{"compound": "zincblende GaP", "space_group": "F4̄3m", "system": "Ga on the P site, charge 0, spin 1, about C3v symmetry, nucleus: P with 4 Ga at 2.36 to 2.37 Å, 3.86 Å from the atom with the most spin, mean of 6 alike", "method": "PBEsol on HSE06 geometries", "remark": "the ground state is unsure; the isotropic part lacks core polarization; in a test radical the isotropic part was over 25% off the all-electron value", "³¹P isotropic hyperfine interaction a_iso [MHz]": 30.4, "axial hyperfine parameter b of phosphorus-31 (with A∥ = a + 2b) [MHz]": 11.5}